formula; symmetry; theory; net spin moment [μ_B/atom]
orthorhombic ScZr5CuTe2; Amm2; r²SCAN+rVV10; 0.00
ScAl2B6; P6/mmm; DFT (r2SCAN); 0.00
tetragonal Zn2GeON2; I-4m2; DFT (r2SCAN); 0.00
monoclinic aluminum orthoborate; C2/c; r²SCAN+U; 0.00